Calculated properties

Within r²SCAN+rVV10, an unsupported 5-cation-layer ZrO₂ (101) slab cleaved from the tetragonal P42/nmc phase (indexed in a 3.6 × 3.6 × 5.2 Å basis, double-sided NH₃ adsorption, 1 per side per 45 Å² cell) (remark: not checked against measurements) is found to have an average net cation charge from Bader analysis in cation layer 1 from the surface, mean of both surfaces of 2.65 e, an average net cation charge from Bader analysis in cation layer 2 from the surface, mean of both surfaces of 2.69 e and an average net cation charge from Bader analysis in cation layer 3 from the surface, mean of both surfaces of 2.69 e.

a free-standing (001) film of 2 cation layers cut from monoclinic (P21/c) Hf0.5Zr0.5O2 (Hf and Zr in alternate planes, in-plane lattice relaxed, with areas as cut, bare) was studied in r²SCAN+rVV10 (remark: not checked against measurements; the film left that phase as it relaxed, and what it became depends on the search), where its average net cation charge from Bader analysis in cation layer 1 from the surface, mean of both surfaces equals 2.60 e.

a freestanding HfO₂ membrane with (111) faces and 8 cation layers, derived from the monoclinic P21/c polymorph (F substituted for O at 2 F per O, 4 O replaced per 49 Å² on each face) was studied in r²SCAN+rVV10 (remark: not checked against measurements), where its average net cation charge from Bader analysis in cation layer 1 from the surface, mean of both surfaces equals 2.73 e, its average net cation charge from Bader analysis in cation layer 2 from the surface, mean of both surfaces equals 2.65 e, its average net cation charge from Bader analysis in cation layer 3 from the surface, mean of both surfaces equals 2.65 e and its average net cation charge from Bader analysis in cation layer 4 from the surface, mean of both surfaces equals 2.65 e.

Within r²SCAN+rVV10, the 2-cation-layer free-standing (101̄0) slab of hexagonal wurtzite ZnO (P63mc) (no adsorbates) (remark: not checked against measurements; the film left that phase as it relaxed, and what it became depends on the search) is found to have an average net cation charge from Bader analysis in cation layer 1 from the surface, mean of both surfaces of 1.24 e.